DFT results

Crystal & System & Theory & Remark & ¹⁷O QCC (C_Q) [MHz] & Electric-field-gradient (EFG) asymmetry η \\
\hline
a-GaZnO (Ga:Zn = 2:1) & O atom (bonded to 2 Ga and 1 Zn; 2.55 Å from the defect) at an O vacancy (charge +2; the missing O was bonded to 2 Ga and 1 Zn; nearest metals Ga at 2.1 Å, Zn at 2.1 Å, Ga at 2.5 Å, Zn at 2.8 Å and Ga at 3.1 Å) & r2SCAN meta-GGA & such values missed their lab check; a learned potential made the glass; includes a lasting rearrangement of the glass & 6.35 & 0.34 \\